Simulation summary

When an O atom (bonded to 2 Ga and 1 Zn; 2.68 Å from the defect) at interstitial H (charge -1; as a hydroxyl; nearest metals Ga at 2.3 Å, Ga at 2.4 Å, Ga at 2.7 Å, Zn at 2.7 Å and Zn at 2.7 Å) in amorphous InGaZnO4 is calculated with DFT-r2SCAN (remark: not checked against measurements; a learned potential made the glass; the structure isn't a minimum in HSE06; it may ionize in a larger cell; metals trap two of the electrons, and in HSE06 such forms are almost never as stable as charge +1; includes a lasting rearrangement of the glass; without the cell's charged background, about 0.2 eV higher per unit of positive charge; with the core hole its sign may differ), the ΔE$_B$(O 1s, initial state) with respect to the pristine-film O average is 0.18 eV and the O 1s BE shift (initial state only, same atom, defective minus pristine) is 0.19 eV.